Simulation summary

Task: estimate the r2SCAN meta-GGA result for the point defect Nb<sub>Si</sub> in 4H-silicon carbide (quasicubic silicon position in the 4H lattice, uncharged, spin magnetic moment 1 μ<sub>B</sub>) (remark: rough, as its electronic state depends on the k-points; the force constants are rough).
Answer: radial force constant of the shortest Nb–C pair 14.2 eV/Å², Nb–C stretching force constant for the 2nd to 3rd nearest C atoms 12.0 eV/Å² and Nb–C stretching force constant for the 4th nearest C atom 10.1 eV/Å²